hydroxyl-covered wurtzite-type ZnO(0001) bearing 5.6 bridge-bonded OH groups per square nanometer, surface O atom (bonded to 2 H and Zn; donating 2 H bonds to O; 0.7 Å above the adsorbate-free surface's top heavy atom) beside intact adsorbed Mo(CO)6, coverage 0.92 × 10¹⁴ cm⁻² / r2SCAN+rVV10 (remark: the slab has an unscreened polarization field; a bond of the surface opens) / shortest O–H bond length 0.98 Å / length of the longest oxygen–hydrogen bond 1.00 Å / O–Zn bond length 2.02 Å / shortest donated H···O hydrogen-bond length 1.69 Å